Calculations on BaMg4Ge3 (P4/mmm) with MS1 yield a density of states within about 0.2 eV of the Fermi energy of 0.118 states/eV per atom.
Calculations on ordered In$_{0.8}$Ga$_{0.2}$P$_{0.2}$Sb$_{0.8}$ (R3m) with hybrid DFT (HSE06) yield a density of states within about 0.2 eV of the Fermi energy of 0.045 states/eV per atom.
Calculations on Al$_3$MgZn$_2$ (Cmmm) (in the MgZn$_2$Ga$_3$ lattice) with PBEsol+D3(BJ) yield a density of states within about 0.2 eV of the Fermi energy of 0.350 states/eV per atom.
With hybrid DFT (HSE06), we obtain for Al$_2$Ga$_2$Mg (I4/mmm) a density of states within about 0.2 eV of the Fermi energy of 0.268 states/eV per atom.
Calculations on AuPdScSn (F$\bar{4}$3m) with hybrid DFT (HSE06) yield a density of states within about 0.2 eV of the Fermi energy of 0.285 states/eV per atom, a ⟨v$_F$⟩ of 7.925 10⁵ m/s, an isotropic shear modulus μ (Hill approximation) of 21.28 GPa, an isotropic Young's modulus in the Voigt–Reuss–Hill (VRH) scheme of 60.37 GPa, a second-order elastic constant C$_{11}$ of 126.8 GPa and a second-order elastic constant C$_{12}$ of 121.3 GPa.
With BEEF-vdW, we obtain for ordered Mg$_{0.5}$Zn$_{0.5}$CuGa (P$\bar{3}$m1) a density of states within about 0.2 eV of the Fermi energy of 0.286 states/eV per atom.
Calculations on Mo2C (P-3m1) with hybrid DFT (HSE06) yield a density of states within about 0.2 eV of the Fermi energy of 0.374 states/eV per atom and a ⟨v$_F$⟩ of 7.840 10⁵ m/s.
With DFT (PBEsol), we obtain for Mg$_5$Zn (P$\bar{6}$2m) a density of states within about 0.2 eV of the Fermi energy of 0.364 states/eV per atom, a free-carrier plasma energy averaged over all directions of 6.781 eV, an intraband plasma energy for polarisation parallel to the basal plane of 6.418 eV, a ħω_p,c of 7.454 eV, a ρ$_{0λ}$ averaged over transport directions of 11.15 10⁻¹⁶ Ω m² and a basal-plane ρλ of 12.21 10⁻¹⁶ Ω m².
Calculations on MgScRh4 (F-43m) with r2SCAN+rVV10 yield a density of states within about 0.2 eV of the Fermi energy of 0.708 states/eV per atom.
Calculations on Al$_5$CoLa (P4/mmm) (under 4.5 GPa) with DFT (PBEsol) yield a density of states within about 0.2 eV of the Fermi energy of 0.267 states/eV per atom.
Calculations on Ba$_2$CuO$_3$ (Immm) with SCAN yield a density of states within about 0.2 eV of the Fermi energy of 0.115 states/eV per atom.
With DFT (r2SCAN), we obtain for Ge$_2$HfPt$_4$Y (P$\bar{6}$m2) a density of states within about 0.2 eV of the Fermi energy of 0.177 states/eV per atom.
With vdW-DF-cx, we obtain for PtRhTi (P6$_3$/mmc) a density of states within about 0.2 eV of the Fermi energy of 0.734 states/eV per atom.
With DFT (r2SCAN), we obtain for CuPtW (P$\bar{6}$m2) a density of states within about 0.2 eV of the Fermi energy of 0.372 states/eV per atom, a ⟨v$_F$⟩ of 5.975 10⁵ m/s, a free-carrier plasma energy averaged over all directions of 5.530 eV, an intraband plasma energy for polarisation parallel to the basal plane of 4.241 eV, a ħω_p,c of 7.468 eV and a ρ$_{0λ}$ averaged over transport directions of 11.31 10⁻¹⁶ Ω m².
With hybrid DFT (HSE06), we obtain for Ta2Au2In (I4/mmm) (on the lattice of Ta2Rh2In) a density of states within about 0.2 eV of the Fermi energy of 0.514 states/eV per atom.
With DFT (r2SCAN), we obtain for Al$_2$AuYZn (I4mm) (in the YCuZnAl$_2$ lattice) a density of states within about 0.2 eV of the Fermi energy of 0.325 states/eV per atom, a free-carrier plasma energy averaged over all directions of 5.697 eV, an intraband plasma energy for polarisation parallel to the basal plane of 5.813 eV, a ħω_p,c of 5.456 eV, a ρ$_{0λ}$ averaged over transport directions of 12.84 10⁻¹⁶ Ω m² and a basal-plane ρλ of 12.30 10⁻¹⁶ Ω m².